Compound, Symmetry, Case, Theory, Resistivity at 300 K [μΩ cm]
ScAuCu, #63, -, DFT (PBEsol), 14.8
RuIr2, #63, same cell size and shape as RuCu2, r2SCAN meta-GGA, 5.9
Pt2ZnCu5, #139, -, r2SCAN meta-GGA, 3.6
Zr2HfC2N, #164, same cell size and shape as Zr2NbC2N, r2SCAN meta-GGA, 10.1